amorphous SiO2 with 4.1 OH groups/nm², N atom (in C4H12N, which has no bond to the surface; bonded to 2 H and 2 C; donating 2 H bonds to O) of reacted HNEt2 (turned into C4H12N (with H from the slab, with no bond to the surface)), adsorbed at an areal density of 0.69/nm² by HSE06 ΔSCF on r2SCAN+rVV10 geometries (remark: its lab check passed, but had no case like this; one small patch, and a learned potential made the glass; the surface is metastable, as it has a lower form; other products may be lower) -> N 1s XPS binding energy referred to the vacuum level of the surface before adsorption and calibrated to a single measured peak 407.27 eV